Q: What does PET-MAD-S 1.6 (machine-learned potential) give for HgCaGe [No. 186]?
A: The mean atomic volume is 23 Å³/atom.

Task: estimate the SevenNet-0 (machine-learned potential) result for Cu4AgIr2Ru [No. 166].
Answer: C11 268.9 GPa, C12 156.2 GPa, C13 116.5 GPa, C33 266.2 GPa and C44 31.52 GPa

Q: What does HSE06 give for Pb4Sn5Si3 [No. 156] (external pressure of 2 GPa)?
A: The mean density of states in a window of roughly ±0.4 eV centred on E_F is 0.123 states/eV per atom.

Task: estimate the GLLB-SC result for TlHBr2 [No. 140].
Answer: hole effective mass (harmonic mean over directions) 0.706 m_e